| formula | space group | functional | remark | theoretical band gap [eV] |
|---|---|---|---|---|
| C8H8Fe2N8O4S2 | P-1 | LAK | doubtful: a label or description may not fit the structure that was computed | 1.43 |